Task: estimate the r2SCAN+rVV10//rev-vdW-DF2 result for the reaction SiBr* → Br* + Si* on Mo/Si-terminated tetragonal MoSi2(110) (remark: the same calculation in rev-vdW-DF2 missed its lab check).
Answer: barrier height from the adsorbed reactant to the transition state 0.08 eV